Calculated properties

Within LDA, Sr2ZrHfO6 in Amm2 is found to have an effective mass of electrons of 0.65 m0.

Ge2N2O in Imm2 (+1.5% uniaxial strain along [010]) was studied in GLLB-SC, where its effective mass of electrons equals 0.34 m0.

HfZrCl8 in P2 was studied in PBE+D3(BJ) (remark: doubtful), where its effective mass of electrons equals 6.75 m0.

As measured, unstrained SiC (6H, P63mc) has an electron mass of 0.69 m_e. Within PBE+D3(BJ), 8H-SiC (+1.5% biaxial strain in the (0001) plane) is found to have an effective mass of electrons of 0.38 m0.

Na4FeO3 in Cc (+2% uniaxial strain along [001], other dimensions held) was studied in r2SCAN, where its effective mass of electrons equals 0.48 m0.

TaVO5 in P2/m (at 5 GPa) was studied in PBEsol, where its effective mass of electrons equals 0.82 m0.

Within LDA, TaNbS5 in P2/m is found to have an effective mass of electrons of 0.40 m0.

BaSnGe3O9 in P-6c2 (at 16 GPa) was studied in SCAN, where its effective mass of electrons equals 0.41 m0.

Within mBJ, CSi3 in P3 is found to have an effective mass of electrons of 0.47 m0.

Cd2ZnTe3 in Cmc21 (+2% biaxial strain in the (010) plane, other dimensions held) was studied in PBE, where its effective mass of electrons equals 0.05 m0.

Within PBE, a 2D form of Bi2Te2S (+1.2% uniaxial strain along a shortest lattice vector) is found to have an effective mass of electrons of 0.10 m0.

LaSnAlTiO6 in F-43m (+2% uniaxial strain along [111]) was studied in PBE (remark: doubtful: the cell's symmetry or starting geometry may have kept it from a lower structure), where its effective mass of electrons equals 1.44 m0.

Within LDA, α-Ge3N4 (+1% biaxial strain in the (0001) plane) is found to have an effective mass of electrons of 0.26 m0.

Within PBEsol, GeC7 in P-43m (+0.5% biaxial strain in the (001) plane) is found to have an effective mass of electrons of 0.42 m0.

Within LDA, Li2N2S3O3 in C2 (+1% uniaxial strain along [100]) is found to have an effective mass of electrons of 1.15 m0.

Within PBEsol, CaTiO3 in R-3 (remark: doubtful) is found to have an effective mass of electrons of 2.66 m0.

SnSi3S8 in C2 (+1.8% shear strain between [010] and [001]) was studied in PBE, where its effective mass of electrons equals 0.61 m0.

Within PBEsol, LaScAl2O6 in I-42m is found to have an effective mass of electrons of 1.32 m0.

Sr2TeO5 in C2/c was studied in PBE, where its effective mass of electrons equals 0.46 m0.

Within GLLB-SC, InGa4YN6 in P3m1 (-1.5% biaxial strain in the (0001) plane, other dimensions held) is found to have an effective mass of electrons of 0.19 m0.

Ga2Al2B3As7 in I-4m2 was studied in PBE+D3, where its effective mass of electrons equals 0.29 m0.

Na2SiO3 in Cmc21 (+1.2% biaxial strain in the (010) plane) was studied in PBEsol, where its effective mass of electrons equals 0.46 m0.

Within PBE, Zn2InAl3O8 in Cm is found to have an effective mass of electrons of 0.28 m0.

Within optB88-vdW, Cu3In2AlO6 in C2/m (+2% uniaxial strain along [100]) is found to have an effective mass of electrons of 0.43 m0.